V_O defect in the interface region of a-SiO₂ on a-InGaZnO₄, 4.3 Å into the amorphous InGaZnO4 from interface 2, at a site bonded to 4 Zn by hybrid DFT (HSE06) (remark: one site in one model; a metastable level; the glass itself may hold the carrier; includes a wider rearrangement of the stack; this method missed its lab check) → ε(+1/0) − E_VBM, a-InGaZnO₄ 2.41 eV, trap depth below the conduction band of amorphous InGaZnO₄, +1/0 transition 0.21 eV, ε(+1/0) − E_VBM, a-SiO₂ 3.58 eV, trap depth below the conduction band of amorphous SiO₂, +1/0 transition 3.89 eV
V_O defect in the interface region of a-Al₂O₃ on a-InGaZnO₄, 0.2 Å into the amorphous InGaZnO4 from interface 1 by TASK (remark: one site in one model; the glass itself may hold the carrier; a lower structure may be missing; the same calculation in HSE06 missed its lab check) → ε(+2/0) − E_VBM, a-InGaZnO₄ 1.76 eV
V_O defect in the interface region of a-HfO₂ on a-InGaZnO₄, 2.4 Å into the amorphous InGaZnO4 from interface 1, at a site bonded to 1 Ga + 2 In + 1 Zn by DFT (r2SCAN) (remark: one site in one model; one charge is only metastable; includes a wider rearrangement of the stack; not converged with the cell's size; a lower structure may be missing; the same calculation in HSE06 missed its lab check) → ε(+2/+1) − E_VBM, a-InGaZnO₄ 2.54 eV